Calculated properties

r2SCAN+rVV10 gives a surface Zr atom (bonded to 7 O, and to O of the adsorbate; 1.5 Å below the adsorbate-free surface's top heavy atom) beside reacted H2O2 (split into HO2 (on Zr) and H (on O)) on pristine (-111) facet of m-ZrO2 (coverage 0.75 per nm²) (remark: other products may be lower) a shortest Zr–O bond length of 2.06 Å, a longest Zr-O bond distance of 2.30 Å and a Zr–O bond length to the adsorbate of 2.60 Å.